{"formula": "ordered Ba0.5Sr0.5Cu", "sg": "P4/mmm", "case": "constrained to the BaSrZn2 lattice", "xc": "HSE06", "calculated band gap [eV]": 0.0}